PtSbTe [Pmn21]
functional: HISS
theoretical band gap: 0.0 eV